Simulation summary

DFT-HSE06 predicts that the Mg_{Si}–Ti_{Si} complex in 4H-silicon carbide (P63mc, hexagonal) (4H polytype, charge -1, spin 1/2, on the quasi-cubic site of Si and the quasi-cubic site of Si, about C1 symmetry, nucleus: C with 4 Si at 1.88 to 1.90 Å, 2.86 Å from the atom with the most spin) has a smallest-magnitude principal value of the ¹³C hyperfine tensor of 8.36 MHz, a ¹³C hyperfine tensor eigenvalue with the second-largest absolute value of 8.49 MHz, an A(¹³C) principal value (largest in magnitude) of 29.9 MHz and a core spin-polarisation contribution to the ¹³C Fermi contact term of -7.73 MHz. DFT-HSE06 gives Ni on C's site in C (Fd-3m) (charge +1, spin 1/2, about C2v symmetry, nucleus: C with 4 C at 1.52 to 1.56 Å, 2.47 Å from the atom with the most spin, mean of 4 alike) a smallest-magnitude principal value of the ¹³C hyperfine tensor of -8.74 MHz, a ¹³C hyperfine tensor eigenvalue with the second-largest absolute value of -10.5 MHz, an A(¹³C) principal value (largest in magnitude) of -11.5 MHz and a core spin-polarisation contribution to the ¹³C Fermi contact term of 0.85 MHz.